Computed values

α-cristobalite SiO<sub>2</sub>(101) slab terminated by 4.9 single Si–OH groups per nm² of surface, etch step (*O)2SiF2 + HBr(g) → (*O)SiBrF2 + *OH (HBr breaking the Si-O back bond; once the site has reacted with 1 HF), 1.63 nm² cell by r2SCAN+rVV10 (remark: charges from the smooth valence density) -> Bader charge of the reacting Si atom at the transition state 3.21 e, Bader charge of the reacting O atom at the transition state -1.55 e, Bader charge of the reacting Br atom at the transition state -0.59 e, Bader charge of the reacting H atom at the transition state 0.58 e
amorphous Si<sub>3</sub>N<sub>4</sub> with surface densities of 4.3 NH<sub>2</sub> and 4.3 NH per nm², reaction NH2* + Si(OH)(OtBu)3 → C12H27O4Si* + NH3 (Si(OH)(OtBu)3 = tris(tert-butoxy)(hydroxy)silane), 1.16 nm² cell by r2SCAN+rVV10 (remark: crowded by its periodic images; one patch of a glass that a learned potential made; the slab has a lower form) -> Bader charge of the reacting Si atom at the transition state 3.21 e, Bader charge of the reacting N atom at the transition state -1.40 e, Bader charge of the reacting O atom at the transition state -1.62 e, Bader charge of the reacting H atom at the transition state 0.48 e